Simulation summary

## Na/α-quartz SiO₂(0001) (single adatom, bare siloxane-terminated surface)
rev-vdW-DF2 results
remark: the same calculation in r2SCAN+rVV10 missed its lab check on barriers; the search for paths was incomplete; a saddle lies slightly off the traced path
lowest hopping diffusion barrier: 0.144 eV
adatom migration barrier for hopping in the second most favourable direction: 0.148 eV